{"formula": "a-HfO2 slab with 6.7 surface OH per nm²", "case": "full inhibitor layer of (dimethylamino)dimethyl(3,3,3-trifluoropropyl)silane (bound by SiMe2(C2H4CF3)(NMe2) + H* → SiC5H10F3* + C2H7N), 1.7 molecules per nm² in a 1.19 nm² surface cell", "xc": "r2SCAN+rVV10", "remark": "one patch of a glass that a learned potential made", "diameter of the widest opening once the most weakly held molecule is removed [Å]": 7.3, "fraction of the surface covered by the molecules' van der Waals spheres": 0.74, "diameter of the widest opening [Å]": 3.4, "mean height of the molecules' top atoms above the surface [Å]": 3.6}